Simulation summary

[r2SCAN+rVV10] SrAl₂Po₄ in Cccm: Al 3p electron count per atom (filled states) = 1.8, occupied Al 3p band centre relative to the VBM = -4.46 eV, Po 6p electron count per atom (filled states) = 4.6, occupied Po 6p band centre relative to the VBM = -2.02 eV
[r2SCAN] YRu₆As₄ in P6̄m2: As 4p electron count per atom (filled states) = 3.3, barycentre of the filled part of the As 4p band referenced to the Fermi energy = -4.88 eV
[r2SCAN+rVV10] Tl4HfS4 in P-1: Tl 6s electron count per atom (filled states) = 1.8, occupied Tl 6s band centre relative to the VBM = -4.18 eV, Tl 6p electron count per atom (filled states) = 1.1, Hf 5d electron count per atom (filled states) = 2.5, S 3p electron count per atom (filled states) = 4.6, occupied S 3p band centre relative to the VBM = -2.14 eV
[r2SCAN] U₂Ni₃PtSi₄ in P4̄m2: U 6d electron count per atom (filled states) = 3.0, barycentre of the filled part of the U 6d band referenced to the Fermi energy = -3.45 eV, U 5f electron count per atom (filled states) = 2.9, barycentre of the filled part of the U 5f band referenced to the Fermi energy = -0.77 eV, Ni 3d electron count per atom (filled states) = 8.8, barycentre of the filled part of the Ni 3d band referenced to the Fermi energy = -2.52 eV
[r2SCAN] Sr₅Ge₂Si in I4/mcm: Ge 4s electron count per atom (filled states) = 1.6, barycentre of the filled part of the Ge 4s band referenced to the Fermi energy = -7.61 eV, Ge 4p electron count per atom (filled states) = 4.0, barycentre of the filled part of the Ge 4p band referenced to the Fermi energy = -1.34 eV, Si 3p electron count per atom (filled states) = 4.2, barycentre of the filled part of the Si 3p band referenced to the Fermi energy = -1.03 eV
[r2SCAN] LaBi₂O₄At in P4/mmm: La 5d electron count per atom (filled states) = 1.1, occupied La 5d band centre relative to the VBM = -3.48 eV, La 4f electron count per atom (filled states) = 0.2, occupied La 4f band centre relative to the VBM = -2.28 eV, Bi 6s electron count per atom (filled states) = 1.7, occupied Bi 6s band centre relative to the VBM = -9.27 eV
[r2SCAN] LaPtCuIn₂ in P4/nmm: La 5d electron count per atom (filled states) = 2.0, barycentre of the filled part of the La 5d band referenced to the Fermi energy = -2.23 eV, La 4f electron count per atom (filled states) = 0.2, barycentre of the filled part of the La 4f band referenced to the Fermi energy = -1.58 eV, Pt 5d electron count per atom (filled states) = 9.0, barycentre of the filled part of the Pt 5d band referenced to the Fermi energy = -3.19 eV
[r2SCAN] LaRu₂GeC in Cmcm: La 5d electron count per atom (filled states) = 2.1, La 4f electron count per atom (filled states) = 0.2, barycentre of the filled part of the La 4f band referenced to the Fermi energy = -2.07 eV, Ru 4d electron count per atom (filled states) = 7.2, barycentre of the filled part of the Ru 4d band referenced to the Fermi energy = -2.63 eV, Ge 4s electron count per atom (filled states) = 1.3
[r2SCAN] SrAg₁₀In₂ in Fmmm: Ag 4d electron count per atom (filled states) = 9.9, barycentre of the filled part of the Ag 4d band referenced to the Fermi energy = -4.90 eV, In 5s electron count per atom (filled states) = 1.2, barycentre of the filled part of the In 5s band referenced to the Fermi energy = -6.23 eV, In 5p electron count per atom (filled states) = 2.7, barycentre of the filled part of the In 5p band referenced to the Fermi energy = -3.34 eV
[r2SCAN] Sr₂Cr₂OSe₂F₂ in I4/mmm: F 2p electron count per atom (filled states) = 5.8, occupied F 2p band centre relative to the VBM = -6.50 eV
[r2SCAN+rVV10] Rb₄In₂S₅ in P1̄: Rb 4p electron count per atom (filled states) = 6.0, occupied Rb 4p band centre relative to the VBM = -10.23 eV, In 5s electron count per atom (filled states) = 0.9, occupied In 5s band centre relative to the VBM = -5.80 eV, In 5p electron count per atom (filled states) = 1.6, S 3p electron count per atom (filled states) = 5.0
[r2SCAN] Pd₆CuIn₅ in Immm: Pd 4d electron count per atom (filled states) = 9.4, barycentre of the filled part of the Pd 4d band referenced to the Fermi energy = -3.26 eV, Cu 3d electron count per atom (filled states) = 9.8, barycentre of the filled part of the Cu 3d band referenced to the Fermi energy = -2.26 eV, In 5s electron count per atom (filled states) = 1.0, barycentre of the filled part of the In 5s band referenced to the Fermi energy = -6.73 eV